Q: What does r2SCAN+rVV10 give for K₂SrZnBi₂ (Pmc2₁)?
A: The DOS at the Fermi level (SOC included) is 0.006 per eV per atom.

Q: What does r2SCAN+rVV10 give for PbSnPoSe (R3m)?
A: The DOS at the Fermi level (SOC included) is 0.012 per eV per atom.